Computed values

- Sr2CuFeO3S (P4/nmm): r²SCAN magnetic moment 0.00 μB per atom
- MgHfN2 (I4_1/amd): r²SCAN magnetic moment 0.00 μB per atom
- CaY2Ge4O12 (Cmme), (041) face: r²SCAN+rVV10 surface energy 1.41 J/m²
- NiCu7 (Fm-3m): r²SCAN ratio of the second-greatest to the greatest of the three principal plasma energies 1, share of sunlight that a flat surface absorbs 25 %, transmittance of daylight through a film 200 nm thick 0.00 %, plasmonic quality −ε1/ε2 at 555 nm 0.96, reflectance at 555 nm 69 %, contrast of the reflectance between polarisations at 555 nm 0 points
- TbHoFe4 (F-43m): r²SCAN volume 16.3 Å³ per atom
- Mg3(BO3)F3 (P63/m): GLLB-SC computed excess of the least direct gap over the band gap in GLLB-SC 0.02 eV
- orthorhombic gadolinium scandate: HSE computed least direct gap 6.19 eV, computed band gap with spin-orbit coupling 6.16 eV
- HgZnS2 (P3m1): HSE computed least direct gap 1.44 eV, computed band gap with spin-orbit coupling 1.43 eV, density 6.00 g/cm³, energy above competing phases 35 meV/atom